Compound  Space group  Case  Method  Remark  Smallest-magnitude principal component of the indium-115 hyperfine interaction [MHz]  Indium-115 hyperfine tensor eigenvalue with the second-largest absolute value [MHz]  A(¹¹⁵In) principal value (largest in magnitude) [MHz]
bixbyite In2O3  Ia-3, no. 206  nitrogen at an interstitial site (N_{i}), charge +2, spin 1/2, about C1 symmetry, nucleus: In with 6 O at 2.10 to 2.27 Å, 2.85 Å from the atom with the most spin  DFT-HSE06  the isotropic part lacks core polarization  61.9  62.9  70.3
zinc-blende InP  F-43m  C on P's site next to Cd on In's site, charge -1, spin 1/2, about C3v symmetry, nucleus: In with 4 P at 2.55 to 2.56 Å, 4.68 Å from the atom with the most spin, mean of 3 alike  DFT-HSE06  the isotropic part lacks core polarization  -14.4  -14.7  -15.7
ZnGaInO4  P2/m, no. 10  pair made of lithium substituting for zinc and aluminum substituting for zinc (Li_{Zn}–Al_{Zn}), Ga and Zn ordered in rows, charge +1, spin 1/2, about C1 symmetry, nucleus: In with 6 O at 2.15 to 2.26 Å, 3.12 Å from the atom with the most spin  DFT-HSE06  the isotropic part lacks core polarization  -15.1  -15.5  -16.9